Measurements on SbTeI (orthorhombic) find a density of 5.96 g/cm³ (X-ray density). r2SCAN+rVV10 predicts that rhombohedral SbTeI (antimony telluride iodide) (#160) has a mass per unit volume of 5.65 g/cc, a decomposition energy (negative if stable) of -24 meV/atom and a cohesive energy (E_coh) of 2.51 eV atom⁻¹.

Experiment gives Hf3N4 (cubic (c-Hf3N4), I-43d) a density of 13.06 g/cm³. DFT (r2SCAN) gives Hf3N4 (Fd-3m) a mass per unit volume of 10.63 g/cc, a decomposition energy (negative if stable) of 18 meV/atom and a cohesive energy (E_coh) of 7.32 eV atom⁻¹.